Computed values

Zn2HfSnO6 [P21/c], -3% isotropic strain within the (010) plane | DFT-PBEsol | conduction-band effective mass 0.27 m0
BN [P63/mmc], (0001) in-plane biaxial strain of +1%, no out-of-plane cell relaxation | rVV10 | conduction-band effective mass 0.55 m0
Ca2ScVO6 [I4/m], +2% biaxial strain in the (001) plane, other dimensions held | DFT-PBE | conduction-band effective mass 1.00 m0
ZnSiN2 [R3m] | r²SCAN+D3(BJ) | conduction-band effective mass 0.25 m0
YScInN3 [P3m1], uniaxial strain ε = -3% along [0001] | DFT-r2SCAN | conduction-band effective mass 0.51 m0
HgZn5S6 [P3m1] | PBE+D3 | conduction-band effective mass 0.15 m0
PbSi3C4 [Cm], lattice parameters set to SnSi3C4 values | DFT-PBEsol | conduction-band effective mass 0.49 m0
CdCl2-type NiCl2 [R-3m], (0001) in-plane biaxial strain of -3%, no out-of-plane cell relaxation | vdW-DF-C09 (remark: doubtful) | conduction-band effective mass 1.29 m0
CuAu-ordered GaAs0.5P0.5 [P-4m2], -1.5% isotropic strain within the (001) plane | PBE+D3(BJ) | conduction-band effective mass 0.07 m0
BaTeSe [Fmmm] | vdW-DF | conduction-band effective mass 0.42 m0
cubic BaZrO3, uniaxial strain ε = -2.4% along [110] | DFT-PBE | conduction-band effective mass 0.49 m0
PbHfO3 [P4mm] | MS2 | conduction-band effective mass 0.30 m0